Computed values

NiCuIn3 [Imma] was studied in DFT-r2SCAN, where its states at the Fermi level equals 0.30 per eV per atom.